DFT results

[r²SCAN] Au7Pd2In2 (C2/m): mean distance from the Pd site to its 11 nearest neighbours = 2.989 Å